DFT results

According to r²SCAN, HgPdTeO₆ (No. 163) has an effective hole mass parallel to the ab plane of 3.2 m_0 and a c-axis hole mass m_h,c of 2.3 m_0.